When BaV₂As₂ [I4/mmm] is calculated with PBEsol, the crystal density is 6.35 g/cm³ and the electronic DOS g(E_F) is 0.67 per eV per atom. When CuSeS [P2₁3] is calculated with r2SCAN+rVV10, the crystal density is 5.56 g/cm³, the ΔE vs. competing phases is 28 meV per atom, the energy of cohesion is 3.46 eV per atom and the electronic DOS g(E_F) is 0.53 per eV per atom. When Li₃CuFe₂O₆ [C2/m] is calculated with r2SCAN+U, the crystal density is 4.51 g/cm³ and the ΔE vs. competing phases is 28 meV per atom. Experiment gives Ca (cubic, Fm-3m) a density of 1.54 g/cm³. Experiment gives Ca (fcc, Fm-3m) a cohesive energy of 1.84 eV per atom (0 K). We ran r2SCAN on calcium [Pm-3n] and found that its crystal density is 1.54 g/cm³, its energy of cohesion is 2.04 eV per atom and its electronic DOS g(E_F) is 0.886 per eV per atom. Measurements on UO3(H2O)2 (schoepite, Pbca) find a density of 4.83 g/cm³ (X-ray density). We ran r2SCAN+rVV10 on UO₂(OH)₂·H₂O [Cc] and found that its crystal density is 4.71 g/cm³ and its energy of cohesion is 4.86 eV per atom. When Na₆LiSe₃F [P6₃mc] is calculated with r2SCAN, the crystal density is 2.79 g/cm³, the ΔE vs. competing phases is 111 meV per atom and the energy of cohesion is 3.00 eV per atom. When Ca2CoNi2Al [Cmcm] is calculated with PBE, the crystal density is 4.72 g/cm³, the ΔE vs. competing phases is 119 meV per atom, the energy of cohesion is 3.81 eV per atom and the electronic DOS g(E_F) is 0.91 per eV per atom. We ran r2SCAN+U on Ni₃MnO₄ [Pm-3m] and found that its crystal density is 6.37 g/cm³ and its ΔE vs. competing phases is 38 meV per atom. When TbCoSi₂ [Cmcm] is calculated with PBE, the crystal density is 7.00 g/cm³, the ΔE vs. competing phases is 22 meV per atom and the electronic DOS g(E_F) is 0.43 per eV per atom. When LiV₃O₄ [Pmmm] is calculated with r2SCAN+U, the crystal density is 4.95 g/cm³, the ΔE vs. competing phases is 6 meV per atom and the electronic DOS g(E_F) is 0.18 per eV per atom. When MnPd₃O₆ [Cmmm] is calculated with r2SCAN+U, the crystal density is 6.99 g/cm³ and the ΔE vs. competing phases is 13 meV per atom. We ran r2SCAN+rVV10 on AgCuI2 [I-42d] and found that its crystal density is 5.81 g/cm³, its ΔE vs. competing phases is 20 meV per atom and its energy of cohesion is 2.76 eV per atom.